Simulation summary

Formula	Space group	System	Functional	Remark	Result
the reaction Mo(NH)Cl4* + H* → Mo(NH)Cl3* + HCl* on Mo/N-terminated β-Mo2N(001)	-	-	harmonic transition-state theory on r2SCAN+rVV10//rev-vdW-DF2	the same calculation in rev-vdW-DF2 missed its lab check on barriers; close to its periodic image, so may depend on the cell's size; only an estimate, as no saddle converged	log10 of the forward rate constant in site⁻¹ s⁻¹ at 200 °C and unit coverages -19.4; log10 of the forward rate constant in site⁻¹ s⁻¹ at 300 °C and unit coverages -13.3; log10 of the forward rate constant in site⁻¹ s⁻¹ at 400 °C and unit coverages -9.0
gas-phase reaction Se(NCO)2 → Se(NCO) + NCO	-	-	ωB97M(2)//PBE0-D3(BJ)	not checked against measurements	DH_298 (bond dissociation enthalpy) 257.1 kJ/mol
rutile TiO2	P42/mnm	Ag on Ti's site, net spin 0 μB at charge -1 and 1 μB at charge -2, in a metastable form at charge -2	HSE06	the spin is unsure; a lower electronic state was found; depends on the cell's size; the host also self-traps holes; such barriers missed their lab check, and real ones can be far lower	ΔE_b for hole capture, q = -2 (classical, from potential energy curves along the configuration coordinate) 0.01 eV; Marcus hole-capture barrier, q = -2 0.00 eV
amorphous In-Ga-Zn-O (In:Ga:Zn = 2:2:1)	-	O atom (bonded to 3 Ga; 3.88 Å from the defect) at interstitial H (charge +1; as a hydroxyl; nearest metals Ga at 2.4 Å, Ga at 2.4 Å, In at 2.9 Å, In at 3.1 Å and Ga at 3.1 Å)	r2SCAN	not checked against measurements; a learned potential made the glass; without the cell's charged background, about 0.2 eV higher per unit of positive charge; with the core hole its sign may differ	O 1s binding energy shift without final-state effects, relative to the O average in the defect-free film 0.35 eV; change in the atom's initial-state O 1s binding energy on introducing the defect 0.04 eV
CHCHCHCCHCHC adsorbed on the Rh (211) facet	-	-	rev-vdW-DF2	-	net QTAIM charge on the adsorbate -0.87 e; work function change upon adsorption at one adsorbate per 1.07 nm² -0.70 eV; highest harmonic wavenumber of the adsorbate 3026 cm^-1
atomic F adsorbed on θ-TaN(0001), with a full layer of NH in the places of the next N	-	coverage 1.12 per nm², reacted: HF (with H from the surface, unbound)	rev-vdW-DF2	not checked against measurements; an idealized termination; other products may be lower	reactive adsorption energy relative to the gas-phase molecule (negative = exothermic) -3.67 eV
gaseous RhCp(C2H4)2	-	name: (cyclopentadienyl)bis(ethylene)rhodium	binary-encounter-Bethe (BEB) theory on Hartree-Fock orbitals with an ωB97M-V threshold	not checked against measurements; Hartree-Fock's electronic state may differ from DFT's	total EI cross section (8 eV) 0.151 Å²; total EI cross section (10 eV) 0.803 Å²; total EI cross section (12 eV) 2.08 Å²; total EI cross section (15 eV) 4.69 Å²; total EI cross section (20 eV) 10.1 Å²; total EI cross section (30 eV) 18.3 Å²
freestanding (110)-oriented monoclinic HfO2 (P21/c) thin film with a thickness of 8 cation layers	-	each surface carrying 3 added HF per 38 Å²	LDA on r2SCAN+rVV10 geometries	not checked against measurements; sensitive to the arrangement of H	vacuum-level difference ΔE_vac between the two sides (absolute value) 0.00 eV
bare Mo(110) surface	-	tetrakis(dimethylamido)hafnium adsorbed on a full inhibitor layer of butanal (bound by butanal → C4H7O* + ½ H2; 5.9 per nm²), less one molecule per cell,, lateral cell area: 1.54 nm²	r2SCAN+rVV10	-	shortest distance from the molecule's Hf to an inhibitor's H 3.36 Å; elevation of the precursor's Hf above the highest non-hydrogen atom of the undisturbed layer 2.4 Å; total Bader charge of the adsorbed molecule 0.02 e
surface-bound SiO on aluminum-terminated Al3Ti(110)	-	-	rev-vdW-DF2	some starts fell apart, so it may be short-lived	zero-point energy change on adsorption (ΔZPE) 0.03 eV; net QTAIM charge on the adsorbate -2.05 e; work function change upon adsorption at one adsorbate per 1.4 nm² 0.09 eV; highest harmonic wavenumber of the adsorbate 449 cm^-1
electron-induced loss of a singly charged oxygen cation from gas-phase MoOI2 leaving neutral MoI2 and 2 free electrons	-	-	B2GP-PLYP-D3(BJ)//ωB97X-D3(BJ)	not checked against measurements	0 K thermochemical threshold energy 20.51 eV
Mn at the Σ13 (431)[-111] symmetric tilt grain boundary in fcc Cu	-	substituting for Cu, 3.07 solute atoms per nm²	PBEsol + Landauer transport	the same calculation in r2SCAN missed its lab check on pure metals' clean boundaries; the functionals differ widely on the added resistance; what a magnetic solute adds depends strongly on the functional; may not be converged	RA_↑ 0.330 fΩ m²; RA_↓ 0.579 fΩ m²
sphalerite (zinc sulfide)	-	Sb atom occupying a S lattice site	r2SCAN with HSE06 band edges	a charge may not be stable; may be too deep; the host's gap may be too narrow; this method missed its lab check	trap level E_t − E_v (2+/+) 0.27 eV; trap depth E_c − E_t (2+/+) 3.11 eV
Ni(CH2CHCH2)2* dissociation into Ni(CH2CHCH2)* and CH2CHCH2* on the Al/Ni-terminated NiAl(110) surface	-	-	RPBE//rev-vdW-DF2	the top lies below the separated reactants or products	transition-state level on the energy profile, with the gas-phase reactant as zero 0.49 eV
amorphous InGaZnO4 of low density (5.24 g/cm³)	-	-	r2SCAN	a learned potential made the glass	share of In atoms that are 4-coordinate 8 %; share of In atoms that are 5-coordinate 66 %; share of In atoms that are 6-coordinate 26 %; share of In atoms that are 7-coordinate 1 %
aluminum nitride	P63mc, No. 186	ordered alloy with B on 1 of 8 Al sites, wurtzite phase, neutral Al7BN8 cell with P3m1 symmetry, sheared on the (10-10) plane in the [-12-10] direction, all other stresses relaxed to zero	r2SCAN	-	volumetric strain at a shear strain of 12.6% -0.1 %